DFT results

bond scission step SiH₃OC(CH₃)(CHC(CH₃)(O))* → SiH₂OC(CH₃)(CHC(CH₃)(O))* + H* on the Ru/Si termination of CsCl-type RuSi(110) by harmonic transition-state theory on optB88-vdW//rev-vdW-DF2 (remark: the same calculation in rev-vdW-DF2 missed its lab check on barriers; it probably has a faster way to split) → log10 of the reverse rate constant in s⁻¹ at 300 °C, per site at unit coverages 10.1, log10 of the reactive sticking coefficient at 300 °C 0.0
gas-phase dissociative electron attachment e⁻ + OtBu → tBu⁻ + O, parent molecule: tert-butoxyl radical by B2GP-PLYP-D3(BJ)//ωB97X-D3(BJ) (remark: not checked against measurements) → 0 K thermochemical threshold energy 3.93 eV
gaseous ZrS, name: zirconium monosulfide by ωB97M-V//ωB97X-D3(BJ) → Zr-centred 5s character of the orbital holding the additional electron in the structurally relaxed anion 79 %, Zr-centred 4d character of the orbital holding the additional electron in the structurally relaxed anion 6 %, fraction of the relaxed anion's excess-electron orbital outside the occupied free-atom shells 12 %, r.m.s. radius of the attached electron's orbital in the geometry-optimised anion 2.5 Å
interstitially incorporated Cu in amorphous Al₃O₃N, EF = E_CBM − Eg/2 by r2SCAN (remark: not checked against measurements; a learned potential made the glass) → equilibrium charge state 1 e
otherwise H-covered Si(110), band of the antisymmetric Si-Cl stretch of Cl bonded to Si (one mode per cell) at the reacting site after the step SiH2Cl2(g) → SiHCl2* + H* (at two bonded surface atoms (bare Si and bare Si)), 1.3 nm² cell by PBEsol (remark: the product may have lower forms) → harmonic vibrational wavenumber ν̃ 544 cm^-1
amorphous Al2O3, reaction Al-O + H2 → Al-H + H-O of one molecule with one Al-O bond, at one 1.78 Å bond picked as typical, with the attacked Al bonded to 5 O, and the leaving O to 3 Al at angles of 129° and 136° to the bond by r2SCAN+rVV10 (remark: a learned potential made the glass; other bonds change too; the attacked bond doesn't fully break) → ZPE-corrected minus uncorrected reaction energy (both measured from the free gas and the empty glass) 0.26 eV
Ge(GeH₃)(OH)₂-H oxidation at the Ge-H bond (Ge cluster model, oxidant: HO₂⁻, solvent: water), explicit solvation by 3 extra waters, 1 molar etchant, oxidation in more than one elementary step by LC-ωPBE-D3(BJ)/SMD//B3LYP-D4 (remark: this method missed its lab check) → Gibbs energy change ΔG for forming the prereaction complex from the separated reactants at 25 °C 10.1 kJ/mol, ΔG‡(TS1) vs. separated reactants (Ge–O formation + H transfer, 25 °C) 31.3 kJ/mol, Gibbs free energy change for forming the intermediate adduct from the separated reactants at 25 °C 25.6 kJ/mol, relative free energy ΔG of transition state 2 (H–O formation with rupture of Ge–H and O–O) at 25 °C with the separated reactants taken as zero 131.8 kJ/mol, ΔG of the product complex vs. separated reactants (25 °C) -369.7 kJ/mol
wz-GaN with a cation-site Lu concentration of 33.3%, (0001)-oriented film at -3% biaxial strain, single Ga₃₂Lu₁₆N₄₈ special quasirandom structure by r2SCAN+rVV10 (remark: not checked against measurements) → unit-cell edge length a 3.257 Å, c 5.424 Å
wurtzite AlN with Sc on 8.33% of the cation sites, stress-free, one quasi-random Al44Sc4N48 cell, single domain by PBEsol → piezoelectric stress constant e33 1.82 C/m², piezoelectric stress constant e31 -0.68 C/m², piezoelectric stress constant e15 -0.32 C/m², e31,eff of a substrate-clamped thin film -1.38 C/m²
reaction intermediate of TaF₅ + AlCl₃ → TaClF₄ + AlCl₂F (ligand exchange, gas phase), total spin 0, having both the existing and the new bonds by PW6B95-D3(BJ)//ωB97X-D3(BJ) (remark: not checked against measurements) → H(298 K) − ΣH(free reactants, 298 K) -125.6 kJ/mol
CaNi₂Si (P6₃/mmc), crystal structure from r2SCAN by PBEsol + Boltzmann transport with a constant mean free path (remark: the same calculation in r2SCAN missed its lab check; so anisotropic that a polycrystal's value can lie far from the mean) → 295 K ordinary Hall coeff. (low field, B along a, − for electrons, + for holes) -1.05 ×10⁻¹⁰ m³/C, low-field ordinary RH (295 K, H ∥ c) 1.12 ×10⁻¹⁰ m³/C, direction-averaged initial slope dρ_H/dB of the ordinary Hall resistivity at 295 K (negative if electron-like) -0.324 ×10⁻¹⁰ m³/C
the aqueous conversion of [Ti(C4H6NO4)(OH)3(H2O)] (distorted octahedral, singlet, ligand bound by 1 amine N and 1 carboxyl O, protonated at carboxyl O) to [Ti(C4H5NO4)(OH)2(H2O)] (octahedral, singlet, ligand bound by 1 amine N and 2 carboxyl O), balanced by liquid water; ligand, in any protonation state: L-aspartate by r2SCAN-D4/SMD//B3LYP-D4 with no outer waters (remark: not checked against measurements) → ΔG⦵ at 25 °C -17.0 kJ/mol
wz-GaN with a cation-site Sc concentration of 16.7%, (0001)-oriented film at -2% biaxial strain, single Ga₄₀Sc₈N₄₈ special quasirandom structure by PBEsol (remark: the same calculation in HSE06 missed its lab check) → calculated energy gap (counting any defect levels) 2.39 eV
gaseous BMe(AsH3), name: (arsine)(methyl)boron by binary-encounter-Bethe (BEB) theory on Hartree-Fock orbitals with an ωB97M-V threshold (remark: not checked against measurements; a ground state's spin is unsure) → maximum total ionisation cross section by electron impact 10.9 Å², electron energy at which the ionization cross section peaks 60 eV
CH₃CH₂CH₂* on Al/Sc-terminated Al₃Sc(111) by rev-vdW-DF2 → minimum bond length from adsorbed-species carbon to surface aluminum 2.14 Å, minimum bond length from adsorbed-species carbon to surface scandium 2.43 Å, minimum bond length from adsorbed-species hydrogen to surface scandium 2.23 Å, length of the C–C bond in the adsorbed state 1.53 Å
interstitial H in amorphous InGaZnO4 of low density (5.24 g/cm³), 168-atom sample no. 1 by HSE06 + transition-state theory with r2SCAN prefactors (remark: a learned potential made the glass; the activation energy is too high, to judge by measurements) → activation energy of the defect's diffusivity at charge +1, 100 to 400 °C 1.21 eV, log10 D0 (cm²/s), q = +1, 100–400 °C -1.2
the reaction Rh(Cp)* + O* → Rh(cyclo[CCHCHCHCH])* + OH* on Rh(111) by rev-vdW-DF2 (remark: this method missed its lab check) → activation energy relative to the separately adsorbed reactants 1.58 eV
gas-phase reaction Zr(NMe2)4(NHMe2) → Zr(NMe2)4 + HNMe2 by PBE0-D3(BJ) (remark: not checked against measurements) → BDE at 298 K 55.4 kJ/mol, ΔS of reaction at T = 298 K and p = 1 bar 189 J/(mol K)
atomic Cl adsorbed on Al-terminated θ-CuAl2(001) precovered with 3.4 CH3CH(CH2)CH3 per nm², 1.46 nm² cell by r2SCAN+rVV10//rev-vdW-DF2 (remark: the same calculation in rev-vdW-DF2 missed its lab check on clean surfaces; the surface itself rearranges) → chemisorption or physisorption energy (negative if bound) -3.90 eV, shift in adsorption energy vs. the clean surface (positive if weaker) 0.01 eV
(120) twin boundary in monoclinic HfO₂ by PBEsol (remark: from thin grains and few k-points, so it can be tenths of an eV off; a lower structure may exist) → position of the highest occupied level relative to the bulk valence band edge -0.08 eV, lowest unoccupied level measured from the bulk CBM -0.01 eV
a-SiO₂ (4.1 OH/nm²), reaction O-H* + Ru(cymene)(chd) → O-Ru(cymene)(chd·H)* (Ru(cymene)(chd) = (1,3-cyclohexadiene)(p-cymene)ruthenium) at a full inhibitor layer of acetic acid (bound by AcOH + OH* → C2H3O2* + H2O; 3.4 per nm²), less one molecule per cell,, at a gas pressure of 10 Pa, in a 1.45 nm² simulation cell by transition-state theory on HSE06-D3(BJ)//r2SCAN+rVV10 (remark: not checked against measurements; an unconfirmed saddle; one patch of a glass that a learned potential made; the product can fall back, so it assumes a further step that takes 1 s; the slab has a lower form; with estimated vibrations) → log10 of the net rate per site in s⁻¹ at 150 °C, for this reaction in the absence of competing ones -15.6, log10 of the net rate per site in s⁻¹ at 250 °C, for this reaction in the absence of competing ones -15.7, log10 of the net rate per site in s⁻¹ at 350 °C, for this reaction in the absence of competing ones -15.8
HfCp2Me2 adsorbed on TiN(111), with a full layer of NH in the places of the next N, non-dissociative adsorption, θ = 1.08 nm⁻² by vdW-DF2 (remark: not checked against measurements; an idealized termination) → E_slab+ads − E_slab − E_ads,free -0.68 eV
bare RuAl(110), Cl atom (bonded to Si; one of 2 alike) of intact adsorbed Si2Cl6, coverage 1.00 per nm² by r2SCAN ΔSCF on r2SCAN+rVV10 geometries (remark: not checked against measurements; at best metastable, as a reacted form is lower; a charge-transfer final state, so the main line may lie higher) → Cl 2p3/2 binding energy shift relative to Cl bonded to Si in gas-phase Si₂Cl₆ (work function of the adsorbate-free surface added) -1.12 eV, final-state relaxation contribution to the Cl 2p3/2 chemical shift from chlorine bonded to silicon in the free Si₂Cl₆ molecule, vacuum-referenced by adding the adsorbate-free surface's work function -1.97 eV
amorphous In-Ga oxide (In:Ga = 3:1), O atom (bonded to 2 In and 1 Ga; 2.80 Å from the defect) at interstitial H (charge -1; as H on metal; nearest metals In at 1.8 Å, In at 1.9 Å, Ga at 3.1 Å, In at 3.2 Å and In at 3.4 Å) by LAK on r2SCAN geometries (remark: such values missed their lab check; a learned potential made the glass; usually not the lowest form at this charge; includes a lasting rearrangement of the glass; the sign means little, as η is near 1) → ¹⁷O quadrupolar coupling constant C_Q -4.18 MHz